VPt3 (P21/m, no. 11) | HSE06 hybrid DFT | DOS within ~0.4 eV of E_F 0.523 states/eV per atom
YPt2B (P3212), Ir substituting for Pt, 1 in 18 | DFT-LDA (remark: doubtful: it includes the strain energy of another functional's geometry) | substitutional energy 0.53 eV
BaVNiAsP (C2221) | DFT (PBEsol) | DOS within ~0.4 eV of E_F 0.550 states/eV per atom | spin polarization around the Fermi energy 34.16 % | maximum spin magnetic moment on a single atom 1.019 μ_B | energy relative to the composition-weighted average of BaVNiP2 and BaVNiAs2 in their I-4m2 forms 2.550 meV atom⁻¹
Co6Ni3Cu (Amm2, no. 38) | EAM (force field) | wavenumber of the lowest-lying optical phonon at the Brillouin zone centre (negative if imaginary) 131.6 cm^-1
YRhNiB2C (I-4m2, no. 119) | MACE-MPA-0 (machine-learned potential) (remark: without LO-TO splitting) | top zone-centre optical mode 1174 cm^-1
YSc2In3N6 (Pmm2, no. 25) | optB88-vdW | calculated width of the largest electronic gap close to E_F 1.280 eV | calculated HOMO-LUMO energy gap ΔE_HL 1.280 eV
RhZn2Al6 (P31m), neutral Zn-on-Al antisite (13-fold site), 27-atom cell | HSE06 hybrid DFT | DOS within ~0.4 eV of E_F 0.297 states/eV per atom
Sc5CoNi4 (P4/mmm) | r2SCAN meta-GGA | magnetization M 0.04 μ_B/atom